DFT results

non-crystalline In-Zn oxide of metal composition In:Zn = 5:1, In atom (bonded to 5 O; to 6 O without the defect; 2.46 Å from the defect) at an O vacancy (charge +2; the missing O was bonded to 2 In and 1 Zn; nearest metals Zn at 2.1 Å, In at 2.5 Å, In at 2.5 Å, Zn at 2.6 Å and In at 3.4 Å)
functional: LAK on r²SCAN geometries
remark: such values missed their lab check, which had only other elements; a learned potential made the glass; the sign means little, as η is near 1
quadrupole coupling C_Q of ¹¹⁵In: -235 MHz

4H-carborundum, Pd_Si, 4H polytype, +2 charge state at the silicon h site
functional: r2SCAN
displacement of Pd from the lattice site: 0.02 Å

β-Si3N4(0001) with 6.0 Cl and 6.0 NH per nm², etch step (*N)2(*NH)SiCl + HF(g) + HF(g) → (*N)2SiClF + *NH2 + HF(g) (HF breaking the Si-N back bond (to *NH), with a second HF as the proton's relay), 1.50 nm² cell
functional: rev-vdW-DF2//r²SCAN+rVV10
remark: not checked against measurements
co-adsorption energy of both molecules before reaction (negative if bound): -0.49 eV

amorphous In-Zn oxide (In:Zn = 1:2), O atom (of those within 4 Å) whose 1s level changes most at an O vacancy holding one H (charge +1)
functional: LAK ΔSCF on r²SCAN geometries
remark: not checked against measurements; a learned potential made the glass; some sites include a lasting rearrangement of the glass
scatter (1σ) of the core-level O 1s binding-energy shift (over 21 sites): 0.29 eV